When Zr2CoAl8 (113) (P4/mmm, tetragonal) (without spin polarization) is calculated with r²SCAN, the surface energy per unit area is 1.45 J/m2. We ran Slack's formula on r2SCAN+U's elastic constants on nickel orthogermanate (Ni2GeO4) (Fd-3m, cubic) and found that its κ_lat at 300 K from Slack's equation is 9.0 W m⁻¹ K⁻¹. We ran perturbation theory (r2SCAN) on SrZnPF (P4/nmm) and found that its ion-clamped dielectric constant passed to AMSET is 6.2. We ran r²SCAN on Sc2SnP (P63/mmc, hexagonal) and found that its density is 4.58 g/cm³, its energy relative to competing phases is 12 meV atom⁻¹, its atomisation energy per atom is 4.86 eV/atom and its electronic DOS g(E_F) is 0.33 per eV per atom. When ordered Mg0.2Cd0.8Te (I-4m2, tetragonal) is calculated with HSE, the atomic volume is 35.0 A^3/atom. We ran r²SCAN on SrCoGa4 (Pmma, orthorhombic) and found that its net magnetization is 0.00 μ_B/atom. When Cu2MgSiSeS3 (Pmn21, orthorhombic) is calculated with r²SCAN, the net magnetization is 0.00 μ_B/atom. We ran r²SCAN on YAs5O14 (001) (Pnma, orthorhombic) and found that its VBM depth below vacuum is 8.05 eV. We ran r²SCAN on CuBS2 (I-42d, tetragonal) (temperature: 600, carriers: electrons, doping: 19) and found that its AMSET-calculated n-type mobility at 600 K along the axis with the second-highest mobility is 156 cm2/V·s, its relative contribution of polar optical phonons to electron scattering in the pure crystal at 600 K is 91 %, its inverse electron lifetime due to polar phonons in the impurity-free crystal at 600 K is 25.2 per ps, its AMSET carrier mobility at an n-type doping level of 10¹⁹ cm⁻³ and T = 600 K is 67 cm2/V·s, its electrical conductivity σ calculated with AMSET for 10¹⁹ cm⁻³ electron doping at 600 K is 107 S/cm and its AMSET-calculated best-axis power factor (PF) at 600 K, maximized over electron concentration is 38.1 μW/(cm K²). When Ca3Ir2O9 (R-3c, rhombohedral) is calculated with r²SCAN, the atomic volume is 11.9 A^3/atom. We ran r2SCAN+rVV10 on Ag2BeGeS4 (I-4, tetragonal) and found that its atomic volume is 19.5 A^3/atom. When HgSn3SbP (P21/m, monoclinic) is calculated with r2SCAN+rVV10, the incompressibility is 38 GPa. We ran HSE06+D3 on GeAs2Se4 (R-3m, rhombohedral) and found that its atomic volume is 21.6 A^3/atom. We ran r²SCAN on Fe3Al13 (R3c, rhombohedral) and found that its atomic volume is 14.3 A^3/atom. When RbSm(CO3)2 (C2/c, monoclinic) is calculated with r2SCAN+rVV10, the atomic volume is 13.8 A^3/atom. We ran r²SCAN on BiTiNbO6 (P1, triclinic) and found that its incompressibility is 118 GPa. We ran r2SCAN+rVV10 on elemental manganese (Mn) (Im-3m, cubic) and found that its density is 6.19 g/cm³, its energy relative to competing phases is 0 meV atom⁻¹, its atomisation energy per atom is 3.46 eV/atom and its electronic DOS g(E_F) is 0.70 per eV per atom. Experimentally, it has a density of 6.28 g/cm³ (δ). Experimentally, Mn (I-43m) has a cohesive energy of 2.92 eV per atom (heat of sublimation). We ran r²SCAN on LiHf3N4 (I4/mmm) and found that its current spin polarization P (majority minus minority) is 0.00 %, its lowest plasma frequency ω_p along any direction is 4.13 eV, its largest principal plasma frequency is 5.40 eV, its ρλ product is 18.0 10⁻¹⁶ Ω m², its ρλ along the best axis is 16.1 10⁻¹⁶ Ω m² and its ρλ along the worst axis is 23.4 10⁻¹⁶ Ω m². When B20 nickel monosilicide is calculated with GGA-PBEsol, the ΔH_f is -0.50 eV/atom. As measured, NiSi (Pnma) has a formation enthalpy of -85.3 kJ/mol (298 K). When Y5AuSe4 (I4/m) is calculated with Boltzmann equation in r2SCAN+rVV10 (remark: without scattering by electrons; metallic, and in good metals electrons carry most of the heat; the lattice part leaves out scattering by electrons, so may be too high), the ratio of maximum to minimum directional lattice thermal conductivity at 300 K from the Boltzmann transport equation with the r2SCAN functional is 1.48, the r2SCAN BTE phonon thermal conductivity κ_ph in the direction of poorest heat conduction at 300 K is 12.65 W m⁻¹ K⁻¹ and the r2SCAN BTE lattice thermal conductivity at 300 K, averaged over x, y and z is 14.67 W m⁻¹ K⁻¹. We ran HSE on monoclinic Gd2MoO6 (remark: without spin-orbit coupling) and found that its min[E_CB2(k) − E_CB1(k)] for k near the CBM (HSE06, up to 5 eV) is 0.00 eV. When Ba3SrNb2O9 (P63/m, hexagonal) is calculated with MPB, on r2SCAN with the gap of HSE06, the shortest wavelength with anomalous dispersion in a waveguide is 619 nm. We ran r2SCAN, from the elastic constants on Nd2Si2O7 (C2/m) and found that its compressional wave speed in the polycrystal is 6.15 km s⁻¹, its polycrystalline transverse sound velocity is 2.86 km s⁻¹ and its elastic Debye temperature is 373 K. We ran HSE on BaGeTeO6 (P312) and found that its net magnetization is 0.00 μ_B/atom.